First-principles data

| compound | space group | system | theory | remark | S at carrier concentration 1e+18 cm⁻³ and T = 600 K [μV K⁻¹] | S at carrier concentration 1e+19 cm⁻³ and T = 600 K [μV K⁻¹] | S at carrier concentration 1e+20 cm⁻³ and T = 600 K [μV K⁻¹] | S at carrier concentration 1e+21 cm⁻³ and T = 600 K [μV K⁻¹] |
|---|---|---|---|---|---|---|---|---|
| Cu<sub>2</sub>O<sub>4</sub>Sr | #88 | mobile electrons | r2SCAN + SOC | The undoped crystal's own electrons and holes change the coefficient by 10 μV/K or more up to 10¹⁸ per cm³ at 600 K and up to 10¹⁹ at 900 K, and the second set's often at heavier doping and lower temperature too. Those values hang on the gap, and on giving electrons and holes the same relaxation time. r2SCAN usually makes a gap too narrow. HSE06 gives these bands a gap of 2.30 eV; The electrons are so heavy that they may hop rather than move in bands, which the calculation assumes | -759 | -578 | -380 | -184 |
| ZnIn2Se2S2 | P1 | holes | HSE06 + SOC | - | 597 | 401 | 223 | 103 |